Computed values

Hg on C's site in C [Fd-3m] (charge 0, spin 1, about C2v symmetry, nucleus: C with 4 C at 1.49 to 1.57 Å, 1.49 Å from the atom with the most spin, mean of 4 alike) was studied in HSE06, where its A(¹³C) principal value (smallest in magnitude) equals -8.54 MHz, its ¹³C hyperfine principal value A2 (intermediate in magnitude) equals -10.1 MHz, its principal ¹³C hyperfine coupling constant of largest magnitude equals -11.0 MHz and its core contribution to A_iso(¹³C) equals 0.70 MHz.
Within r2SCAN ΔSCF on r2SCAN+rVV10 geometries, a C atom (in C2H6Al; bonded to 2 H, C and Al) of the adsorbed product of the step O-AlEt2* → O-AlHEt* + CH2=CH2 (earlier: AlEt3 monomer binds at O-H and loses Et as C2H6) on SiO₂(101) (α-cristobalite, single SiOH: 4.9 nm⁻²) (adsorbed at an areal density of 0.61/nm²) (remark: its lab check passed, but had no case like this; the product may have lower forms) is found to have a C 1s BE (vs. E_vac of the adsorbate-free surface, one-point calibration to experiment) of 288.86 eV.
Within r²SCAN, an O atom (bonded to 2 In and 2 Zn; 3.74 Å from the defect) at interstitial H (charge -1; as H on metal; nearest metals Zn at 1.7 Å, In at 1.9 Å, Zn at 2.7 Å, Zn at 2.8 Å and Zn at 3.0 Å) in amorphous In-Zn oxide (In:Zn = 1:5) (remark: not checked against measurements; a learned potential made the glass; usually not the lowest form at this charge; includes a lasting rearrangement of the glass; without the cell's charged background, about 0.2 eV higher per unit of positive charge; with the core hole its sign may differ) is found to have an O 1s binding energy shift in the initial-state approximation, relative to the O mean in the pristine film of 0.08 eV and an initial-state contribution to the O 1s binding energy shift, referenced to the same atom with no defect present of 0.26 eV.
The Al_Hf–La_Zr pair in HfZrO₄ (hafnium zirconium oxide) [Pc, no. 7] (polar orthorhombic phase, Hf and Zr in alternate (001) planes, charge -2, atom: Zr with 7 O at 1.99 to 2.32 Å, 3.8 Å from the defect) was studied in PBEsol ΔSCF on r2SCAN geometries (remark: such values missed their lab check, which had only other elements), where its Zr 3d BE shift vs. pristine crystal equals -0.54 eV.
An N atom (bonded to 2 C and W, and to Ti of the surface) of intact adsorbed W(NtBu)2(NMe2)2 on pristine (001) facet of C54-type TiSi₂ (adsorbed at an areal density of 0.64/nm²) was studied in r2SCAN on r2SCAN+rVV10 geometries (remark: the thin slab distorts; the surface is metastable, as it has a lower form; partly dissociated, with a bond stretched by over 18%; a bond of the surface opens), where its atoms-in-molecules (AIM) charge on N in the ground state equals -1.25 e, its atoms-in-molecules (AIM) charge on N with the core vacancy present and its charge counted equals -1.20 e and its ΔN_Bader of the adsorbate (core-hole state minus ground state, overestimates charge transfer) equals 0.64.
OOH adsorbed on CH₃-precovered Ru(0001) with 5.9 CH₃ per nm² (surface cell area 1.02 nm²) was studied in rev-vdW-DF2 (remark: this method missed its lab check on clean surfaces; an adsorbed state may be short-lived; a bond is so stretched that an adsorbate may be little more than its pieces; includes a transfer of charge that depends on the cell, and is probably overstated), where its adsorption energy difference from the bare surface (positive if weaker) equals 0.43 eV.
Within HSE06, N on O's site next to Sn on Hf's site in monoclinic HfO2 [P21/c] (charge 0, spin 1/2, on the O site with 3 Hf at a mean 2.08 Å, about C1 symmetry, nucleus: O with 4 Hf at 2.13 to 2.25 Å, 2.98 Å from the atom with the most spin) (remark: this charge is never the stable one) is found to have an isotropic ¹⁷O hyperfine constant A_iso of -4.65 MHz, a ¹⁷O dipolar hyperfine coupling T (A∥ = a_iso + 2T) of -2.25 MHz, a ¹⁷O quadrupole coupling constant of -0.69 MHz, an electric field gradient asymmetry parameter of 0.30, an integrated spin magnetization in the atom's Voronoi volume of 0.013 electrons and a net s-electron spin within the atom's projector augmented-wave sphere of 0.001 electrons.
Within ωB97M-V/C-PCM//B3LYP-D4, the aqueous cleavage of the Si-O bond of Si(OH)3-OC(O)CH3 (a cluster model of deposited SiO2) by acid hydrolysis with H3O⁺ (associative attack at 1 molar etchant, with 3 more water molecules included explicitly) (remark: this method missed its lab check; probably too high, as the hydronium must stay beside the bond) is found to have a Gibbs free energy of the reactant complex relative to the separated reactants at 25 °C of 35.4 kJ/mol, a first transition-state free energy referenced to the reactants at infinite separation (silicon–oxygen bond formation, 25 °C) of 63.6 kJ/mol, a Gibbs free energy of the intermediate (adduct) relative to the separated reactants at 25 °C of 44.2 kJ/mol, a G(TS2) − G(separated reactants) for Si–O bond breaking with H transfer at 25 °C of 47.7 kJ/mol and a ΔGPC relative to isolated reactants (T = 25 °C) of 24.7 kJ/mol.
Within PBEsol on HSE06 geometries, the Cl_O–Nb_Zr pair in monoclinic ZrO₂ [P2₁/c, no. 14] (charge -1, spin 1/2, on the O site with 3 Zr at a mean 2.09 Å, about C1 symmetry, nucleus: O with 3 Zr at 2.05 to 2.16 Å, 3.42 Å from the atom with the most spin) is found to have an isotropic ¹⁷O hyperfine constant A_iso of -3.32 MHz, a ¹⁷O dipolar hyperfine coupling T (A∥ = a_iso + 2T) of -1.77 MHz, a ¹⁷O quadrupole coupling constant of -0.44 MHz and an integrated spin magnetization in the atom's Voronoi volume of 0.020 electrons.
Within optB88-vdW//rev-vdW-DF2, the decomposition of adsorbed Ru(CH₃CH(CH₂)CH₃)Cl₃ to adsorbed RuCl₃ and CH₃CH(CH₂)CH₃ species on the Al/Ru-terminated (110) surface of RuAl (remark: this method puts whole depositions too far uphill) is found to have a ΔE_rxn (species adsorbed separately) of 0.51 eV.
Within HSE06, N on O's site next to Sn on Ga's site in beta-Ga2O3 [C2/m] (in its lowest form at each charge) (remark: the pair may not be bound; not checked against measurements) is found to have a lowest principal value of the force dipole tensor at defect charge q = +2, Fermi level at the top of the valence band (positive when it dilates the crystal) of -0.8 eV, an intermediate principal value of the force dipole tensor (elastic dipole, positive for dilation of the crystal) in the +2 charge state, EF at the valence band top of 14.0 eV and a largest principal value of the elastic dipole tensor in charge state +2 with the Fermi level at the VBM (positive for lattice expansion) of 16.8 eV.
Within RPBE on r2SCAN geometries, Li migration by the vacancy mechanism in NiSi2 [Fm-3m] (on Si's site, paired with a vacancy of Si) (remark: the same calculation in r2SCAN missed its lab check; may not be converged with the cell's size; an upper bound) is found to have a Q at fixed vacancy concentration of 1.49 eV.
pyridine adsorbed on fluorinated bixbyite In2O3(111), with 10.1 F per nm² (molecularly adsorbed at 0.56 per nm²) was studied in RPBE-D3//r2SCAN+rVV10 (remark: not checked against measurements; one of several forms of this termination), where its adsorption energy E_ads (negative = exothermic) equals -1.37 eV.
Within RPBE, Ru diffusion along the Rh(111)/Al-terminated α-Al₂O₃(0001) coincidence interface (3:1 coincidence cell, rotation angle 30°, Al₂O₃ strained by -2.2% and -2.2%) (remark: the same calculation in r2SCAN missed its lab check; an idealized interface; the cell's two interfaces act on each other across the thin layer) is found to have an energy penalty for substitutional occupancy by Ru relative to its most stable state there of 0.00 eV.
interstitial O in amorphous InGaZnO4 of low density (5.53 g/cm³) (at a site where it rests at charge 0 as a peroxide ion, with O bonded to Zn at 2.00 Å, In at 2.16 Å, and O bonded to Zn at 2.06 Å, Zn at 2.11 Å, In at 2.28 Å) was studied in HSE06 (remark: a learned potential made the glass; not checked against measurements, and a related check on crystals missed; a single hole may be bound too weakly; one site in one model; includes a lasting rearrangement of the glass), where its (1-/2-) thermodynamic transition level below the conduction band edge equals 1.34 eV and its (1-/2-) thermodynamic transition level above the valence band edge equals 1.23 eV.
Within r2SCAN+rVV10//rev-vdW-DF2, CH₃CH₂OH* + Br* → CH₃CH₂O* + HBr* on Mo(110) (5.3 Br/nm² precoverage) (surface cell area 1.12 nm²) (remark: the same calculation in rev-vdW-DF2 missed its lab check on clean surfaces' barriers; the layer rearranges into a higher form than its reference, and a lower one may exist) is found to have an activation energy relative to the separately adsorbed reactants of 1.21 eV, a reverse activation energy relative to the separately adsorbed products of 0.37 eV and a TS energy shift, covered minus clean surface, gas-referenced of 0.62 eV.
An In atom (neighbours O at 2.08, 2.14, 2.19, 2.22, 2.22 and 2.23 Å; nearest metal In at 3.15 Å; 2.58 Å from the defect) at interstitial H (charge +1; as a hydroxyl; nearest metals In at 2.6 Å, In at 2.6 Å, In at 2.6 Å, In at 2.8 Å and In at 3.2 Å) in In-Ga-O in the amorphous phase (In:Ga at. ratio 3:1) was studied in r²SCAN (remark: such values missed their lab check, which had only other elements; a learned potential made the glass; includes a lasting rearrangement of the glass), where its C_Q (e²qQ/h) of ¹¹⁵In equals -118 MHz and its quadrupolar asymmetry parameter ηQ equals 0.85.
Mo_Ga in GaAs (gallium arsenide) (spin state with total moment 1 μB for defect charge 0 and 0 μB for defect charge -1) was studied in HSE06 (remark: the spin is unsure; such values missed their lab check), where its Franck–Condon energy EFC in final charge state 0, from the ground-state geometry of initial charge state -1 equals 0.07 eV, its electron–phonon coupling strength (Huang–Rhys factor) in charge state 0, from the geometry of charge state -1 equals 3.1, its effective phonon energy at charge 0, 0/-1 configuration coordinate equals 20 meV, its Franck–Condon energy EFC in final charge state -1, from the ground-state geometry of initial charge state 0 equals 0.07 eV, its electron–phonon coupling strength (Huang–Rhys factor) in charge state -1, from the geometry of charge state 0 equals 3.1 and its effective phonon energy at charge -1, 0/-1 configuration coordinate equals 20 meV.
Within ωB97X-D3(BJ), the pre-reaction complex of the gas-phase protolysis W(NH₂)₂F₄ + NH₃ → W(NH₂)₃F₃ + HF (multiplicity: singlet) is found to have a length of the W–F bond that is cleaved in the reaction of 1.95 angstrom, a Mayer bond order of the W–F bond broken in the reaction of 0.81, a length of the H–N bond that is cleaved in the reaction of 1.01 angstrom, a Mayer bond order of the H–N bond broken in the reaction of 0.96, a r_W–N (bond formed during the reaction) of 2.31 angstrom and a Mayer bond order of the W–N bond formed in the reaction of 0.45.
Within optB86b-vdW on r2SCAN geometries, dissolved Co in Ni3Si [Pm-3m] (rich limits set by the pure elements or spontaneous vacancies, ignoring other compounds) (remark: not checked against measurements) is found to have an equilibrium activation energy for diffusion by the interstitial mechanism, relative to its most stable site (Ni-rich limit) of 3.57 eV and an equilibrium activation energy for diffusion by the interstitial mechanism, relative to its most stable site (Si-rich limit) of 4.17 eV.
The P_Ge–V_Ge pair in Ge (at the measured lattice, charge 0, spin 1/2, about Cs symmetry, nucleus: Ge with 4 Ge at 2.44 to 2.47 Å, 4.18 Å from the atom with the most spin, mean of 2 alike) was studied in HSE06 (remark: probably depends on the cell's size; sensitive to the k-mesh; rough, as it's sensitive to the k-mesh; the isotropic part lacks core polarization), where its a_iso(⁷³Ge) equals -6.98 MHz and its anisotropic ⁷³Ge hyperfine coupling constant b (A∥ = a + 2b) equals -2.47 MHz.
Within r²SCAN, a free-standing 1.49 nm thick (110) film of AuAl₂ intermetallic [Fm-3m, no. 225] (7-atomic-layer film with current flowing along [001] at 300 K) (remark: not checked against measurements) is found to have a ballistic-limit G/W of 12.3 G₀/nm, a ballistic conductance normalised to cross-sectional area of 0.640 ×10¹⁵ S/m², a bulk-normalized ballistic conductance per area of 0.872 and a conductivity relative to bulk at the same constant relaxation time of 0.617.
decomposition of adsorbed CHCCH to adsorbed CHC and adsorbed CH on the Rh(100) surface was studied in harmonic transition-state theory on r2SCAN+rVV10//rev-vdW-DF2 (remark: the same calculation in rev-vdW-DF2 missed its lab check on barriers), where its base-10 logarithm of the forward reaction rate constant in s⁻¹ at 200 °C equals 4.3, its base-10 logarithm of the forward reaction rate constant in s⁻¹ at 300 °C equals 5.8, its base-10 logarithm of the forward reaction rate constant in s⁻¹ at 400 °C equals 6.9 and its 300 °C reverse rate constant per site at unit coverages, log10(k/s⁻¹) equals -2.5.
Ta_C in 4H-SiC (4H, C k site, +3 charge state, off-center Ta, resembling a vacancy–interstitial pair, free-carrier scattering neglected, defect concentration 1×10²⁰ cm⁻³) was studied in HSE06 (partly with r2SCAN force constants) + T-matrix and Boltzmann transport (remark: the same calculation in r2SCAN missed its lab check on dopants that give free carriers; the defect's scattering is probably a little low; from a small supercell, whose images affect the defect strongly), where its lattice thermal conductivity perpendicular to the c axis at 300 K equals 98.1 W/mK and its lattice thermal conductivity along the c axis at 300 K equals 92.8 W/mK.
Within ωB97M-V/C-PCM//B3LYP-D4, Si-N bond scission by aqueous H₃PO₄ in Si(NH₂)₂(OH)-NHSiH₃ (a model cluster for Si3N4) (associative attack at 1 molar etchant, with 6 more water molecules included explicitly) (remark: this method missed its lab check) is found to have a Gibbs free energy of the reactant complex relative to the separated reactants at 25 °C of -6.9 kJ/mol, a first transition-state free energy referenced to the reactants at infinite separation (silicon–oxygen bond formation, 25 °C) of 23.8 kJ/mol, a Gibbs free energy of the first intermediate (adduct) relative to the separated reactants at 25 °C of -6.4 kJ/mol, a Gibbs free energy of TS2 (2 H transfers) relative to the separated reactants at 25 °C of 15.1 kJ/mol, a relative Gibbs energy of the adduct INT2 (25 °C, separated reactants as zero) of -35.6 kJ/mol and a G_rel of the 3rd TS (Si-O bond-forming step, T = 25 °C, zero at separated reactants) of 2.9 kJ/mol.
Vanadium at the In position in InAl₃P₄ (indium aluminum phosphide) [P-43m, no. 215] (chemically ordered alloy) was studied in r2SCAN with HSE06 band edges (remark: this method missed its lab check on levels), where its zero-phonon line energy E_ZPL for capture of a hole by the defect with charge -1 equals 2.06 eV, its E_rel (h⁺ capture at q = -1) equals 0.17 eV, its ⟨ħω⟩ (h⁺ capture, initial q = -1) equals 38 meV, its Huang–Rhys factor (lower bound) for hole capture in the -1 charge state equals 4.4, its classical barrier height Eb for nonradiative h⁺ capture at q = -1 equals 5.32 eV and its spectral width of the emission at T = 300 K (h⁺ capture, initial q = -1) equals 0.24 eV.
Within r²SCAN, Sb-substituted anatase TiO₂ (I41/amd) ([Sb] = 4.6×10²⁰ cm⁻³, 1.56% of Ti sites) (periodic dopants in the neutral charge state, lattice vectors of the r2SCAN-relaxed undoped host, spin-orbit effects omitted) (remark: not checked against measurements) is found to have a number of conduction-band electrons per donor of 1.
Within B3LYP-D4/C-PCM with 12 explicit outer waters, [Bi(CH₃N₅)₂(OH)₂(H₂O)₂]⁺ dissolved in water (octahedral, singlet, ligand bound by 2 ring N, protonated at ring N ×2; ligand, in any protonation state: 5-aminotetrazolate) is found to have a mean bismuth–ring nitrogen bond length of 2.522 angstrom, an average Bi–O(hydroxide) bond length of 2.195 angstrom, a mean bond length ⟨Bi–Ow⟩ of 2.803 angstrom, a number of solute–H···OH₂ hydrogen bonds to the outer waters of 8 and a number of hydrogen bonds accepted from outer-sphere water molecules of 8.
ZrO₂:(Sc,W) in the polar Pca2₁ phase, on 12.5% and 6.25% of cation sites respectively (σ = 0, Zr₂₆Sc₄W₂O₆₄ SQS (one configuration), homogeneous P reversal through Pbcm, O anions traversing the metal planes) was studied in HSE06 on r2SCAN+rVV10 geometries (remark: not checked against measurements), where its energy barrier to polarisation reversal, ΔEb equals 177.9 meV per formula unit.
the gas-phase dissociative ionization e⁻ + Zr(NMe2)3(OSiH3) → Zr(NMe2)3⁺ + SiH3O + 2 e⁻ was studied in PBE0-D3(BJ)//ωB97X-D3(BJ) (remark: not checked against measurements), where its thermochemical threshold at 0 K equals 10.82 eV.
Within ωB97M-V//ωB97X-D3(BJ), the gas-phase ion-pair formation e⁻ + La(OH)(OEt)2 → La(OH)(OEt)⁺ + OEt⁻ + e⁻ (remark: not checked against measurements) is found to have a thermochemical threshold at 0 K of 7.86 eV.
Within HSE06, an As vacancy with added 2 H near the interface of Al2O3 on Ga-terminated GaAs(001) (1.7 Å into the GaAs from interface 1, the upper cation-terminated (001) face of GaAs against Al2O3) (remark: one site in one model; the defect moves or rebonds away from this site; includes a wider rearrangement of the stack; a lower state of another sort isn't counted; not checked against measurements) is found to have a final-minus-initial energy of the passivation reaction, exchanging atoms with molecular H₂, at EF = Ev + Eg/2 of GaAs of -1.10 eV.